We ran BEEF-vdW on Hf3TiCN3 in P4/mmm and found that its mean atomic volume is 11.5 Å3/atom.